crystal & system & functional & remark & thermodynamically stable charge state for EF at the Al0.25Ga0.75N valence band maximum [e] & q (EF at Al0.25Ga0.75N CBM) [e] \\
\hline
oxygen vacancy near the Al2O3/Al0.25Ga0.75N(0001) interface & N-face (000-1) Al0.25Ga0.75N/a-Al2O3 interface 2, site 1.1 Å into the Al2O3, bonded to 3 Al & r²SCAN & one site in one model; shallow levels aren't counted; a nearby site is lower; a lower state of another sort isn't counted; the defect moves or rebonds away from this site; a lower structure may be missing & 2 & 0.00 \\
(Ga2Al)≡N• dangling bond near the Si3N4/polar Al0.25Ga0.75N interfaces & 1.0 Å deep in Al0.25Ga0.75N, interface 2, N-face (000-1) Al0.25Ga0.75N/Si3N4 & r²SCAN & one site in one model; shallow levels aren't counted; the defect moves or rebonds away from this site; a nearby site is lower; a lower state of another sort isn't counted & 0.00 & -1 \\